First-principles data

monoclinic ordered W0.5Mo1.5N (Cm), biaxially strained by -4.5% in the (001) plane | PBE | volume per atom 12 A^3/atom
monoclinic Sb2As2Se3Te3 (Pm), uniaxial [100] strain of +1.2% | PET-OMAD-S+D3(BJ) (machine-learned potential) | volume per atom 26 A^3/atom